Sr2AuO4 [I4/mmm, tetragonal] / MACE-MPA-0 (machine-learned potential) / K0: 92 GPa
PbGe4SSe4 [R3m] / PET-OMat-S (machine-learned potential) (remark: without LO-TO splitting) / highest Γ-point phonon frequency: 236 cm^-1